First-principles data

N-for-O substitution with H introduced near the bixbyite In2O3(001)/amorphous Al2O3 heterointerface, 0.1 Å into the bixbyite In2O3 from interface 1
functional: HSE
remark: one site in one model; shallow levels aren't counted; the passivant doesn't stay bonded at the defect; includes a wider rearrangement of the stack
stable charge state with the Fermi level at the valence band maximum of bixbyite In2O3: 4 e
most stable charge state for EF at the bixbyite In2O3 CBM: 0.00 e